formula & space group & system & theory & calculated bandgap energy [eV] \\
\hline
HgCd$_5$Se$_4$Te$_2$ & P3m1 & +4.5% [11$\bar{2}$0] uniaxial strain, lateral dimensions fixed & HSE06 & 0.45 \\
Hg3Zn2Te5 & I-4m2 & - & HSE06 & 0.66 \\
Ga$_3$AlO$_4$F$_4$ & P3m1 & - & HSE06+D3(BJ) & 4.81 \\
GaVO$_3$ & R$\bar{3}$ & lattice fixed to that of VAlO$_3$ & PBEsol & 0.00 \\